DFT results

cubic Pt₅U in F4̄3m, no. 216 / rVV10 / density of states within about 0.4 eV of the Fermi level: 1.481 states/eV per atom / spin polarisation near the Fermi level: 57.33 % / largest spin moment on one atom: 1.014 μB
Ca3TaNb3N8 in R-3m, P substituting for N (3-fold site), 6.25% P / HISS / density of states within about 0.4 eV of the Fermi level: 0.194 states/eV per atom
monoclinic ordered LaZnAl₀.₂₅In₀.₇₅ in Pm, no. 6 / WC / density of states within about 0.4 eV of the Fermi level: 0.648 states/eV per atom
orthorhombic IrWNb₆ in Amm2, no. 38 / PBEsol / density of states within about 0.4 eV of the Fermi level: 0.686 states/eV per atom
orthorhombic Hf₆CN₅ in Cmmm, no. 65 / TASK / density of states within about 0.4 eV of the Fermi level: 0.240 states/eV per atom
hexagonal CoMnGe in P6₃/mmc, no. 194, vanadium-on-Mn substitution, dopant: V, 8.33% / r2SCAN (remark: doubtful) / density of states within about 0.4 eV of the Fermi level: 0.581 states/eV per atom / spin polarisation near the Fermi level: -12.09 % / net spin moment of the cell: 43.71 μB / largest spin moment on one atom: 3.469 μB
tetragonal AlNb₄B in P4/mcc, no. 124 / r2SCAN / density of states within about 0.4 eV of the Fermi level: 0.536 states/eV per atom
tetragonal Ca₈Sb₅Te in I4̄, no. 82, Sn_Sb center (site 1 of 2), substitution level 1/10 / LDA (remark: doubtful: the average over energy may be far from the value at the Fermi level itself, and can even change the other way) / density of states within about 0.4 eV of the Fermi level: 0.390 states/eV per atom